Computed values

[PBE] Sr2IrO4 [I4/mmm], at 4.5 GPa: density of states N(E) averaged over approximately E_F ± 0.2 eV = 0.527 states/eV per atom
[PBE+D3(BJ)] HgZnGaSb2 [P2/m]: density of states N(E) averaged over approximately E_F ± 0.2 eV = 0.422 states/eV per atom
[PBEsol] ScInZr2N4 [Cmmm]: density of states N(E) averaged over approximately E_F ± 0.2 eV = 0.237 states/eV per atom
[PBEsol] TaMoS4, ultrathin sheet: density of states N(E) averaged over approximately E_F ± 0.2 eV = 0.442 states/eV per atom
[PBE] LiPtIn2 [Fm-3m]: density of states N(E) averaged over approximately E_F ± 0.2 eV = 0.250 states/eV per atom, Fermi velocity averaged over the Fermi surface = 10.94 10⁵ m/s
[rev-vdW-DF2] NbMoS3Se [P3m1], at 1.5 GPa: density of states N(E) averaged over approximately E_F ± 0.2 eV = 0.470 states/eV per atom
[LAK] Pd6Ge2Si [P-62m], +3.6% (0001) biaxial strain: density of states N(E) averaged over approximately E_F ± 0.2 eV = 0.249 states/eV per atom
[PBEsol] Ni3Cu3InBi [Pm], +1% biaxial strain in (001), no Poisson relaxation: density of states N(E) averaged over approximately E_F ± 0.2 eV = 0.543 states/eV per atom, total energy per atom referenced to zero strain = 2.380 meV/atom, average in-plane stress (tensile positive) = 2.874 GPa